Computed values

Cu2 Ru1 Sc2 (I4/mmm) was studied in PET-OMat-S (machine-learned potential), where its elastic constant C44 equals 48.67 GPa, its Poisson's ratio (Hill average) equals 0.298, its longitudinal speed of sound in a polycrystal equals 5.187 km/s, its transverse speed of sound in a polycrystal equals 2.780 km/s and its elastic Debye temperature equals 368.6 K.
Within PBEsol, C3 Mo1 Nb2 Ta3 (P3m1) is found to have an elastic constant C44 of 103.9 GPa, a Poisson's ratio (Hill average) of 0.285, a longitudinal speed of sound in a polycrystal of 6.066 km/s, a transverse speed of sound in a polycrystal of 3.327 km/s and an elastic Debye temperature of 464.3 K.